{"formula": "W2MoCo3", "sg": "Pmm2", "case": "at 3 GPa", "xc": "LDA", "theoretical energy gap [eV]": 0.0}
{"formula": "β-CrPO4", "sg": "Cmcm", "case": "spins alternating (010) planes", "xc": "WC", "magnetic moment per atom [μ_B/atom]": 0.0}
{"formula": "monoclinic Mo3S2Se4", "sg": "Cm, #8", "xc": "PET-OMat-S+D3(BJ) (machine-learned potential)", "B_0 [GPa]": 55}
{"formula": "monoclinic Fe-Co-Mn compound Fe2CoMn3", "sg": "P2/m, #10", "case": "at p = 12 GPa", "xc": "MEAM (force field)", "V/N [Å^3/atom]": 11}
{"formula": "rhombohedral As3Ga4InP2", "sg": "R3m, #160", "xc": "r2SCAN", "ρ [g/cm³]": 4.953, "nearest-neighbor distance averaged over all atoms [Å]": 2.421, "a-axis length [Å]": 4.004, "cell length c [Å]": 49.30, "avg. NN distance at the P site (4 neighbors) [Å]": 2.410}
{"formula": "C24H15F6O8NS8", "sg": "P-1", "xc": "rVV10", "formation energy from the elements [eV per atom]": -0.3}
{"formula": "orthorhombic aluminum niobium oxide (AlNbO4)", "sg": "P2_12_12, #18", "case": "(100)-plane biaxial strain: +1%", "xc": "evGW0@r²SCAN", "theoretical energy gap [eV]": 4.1}
{"formula": "cubic zinc lead telluride (Zn3PbTe4)", "sg": "Pm-3m, #221", "xc": "vdW-DF2", "V/N [Å^3/atom]": 31}
{"formula": "TaCu5Al4", "sg": "P4/mmm", "case": "on the lattice of TaCo5Al4", "xc": "r2SCAN", "N(E) within ~0.2 eV of E_F [states/eV per atom]": 0.228}
{"formula": "Sn4GeSiC2", "sg": "Pm", "case": "at 4 GPa", "xc": "r2SCAN", "a-axis length [Å]": 6.381, "lattice constant b [Å]": 3.827, "cell length c [Å]": 6.928, "ρ [g/cm³]": 5.886, "nearest-neighbor distance averaged over all atoms [Å]": 2.105, "shortest Sn nearest-neighbour distance [Å]": 2.212}
{"formula": "hexagonal palladium platinum germanide (PdPtGe)", "sg": "P6_3mc, #186", "case": "(0001)-plane biaxial strain: -1.2%", "xc": "r2SCAN", "N(E) within ~0.2 eV of E_F [states/eV per atom]": 0.303, "strain-induced change in total energy [meV/atom]": 2.732, "⟨σ_∥⟩ (tension positive) [GPa]": -2.356}
{"formula": "hexagonal tantalum molybdenum carbide (TaMoC2)", "sg": "P-6m2, #187", "case": "+6.75% shear, axes [0001] and [11-20]", "xc": "r2SCAN", "N(E) within ~0.2 eV of E_F [states/eV per atom]": 0.481, "average v_F [10⁵ m/s]": 3.870, "strain-induced change in total energy [meV/atom]": 23.96, "τ [GPa]": 9.942}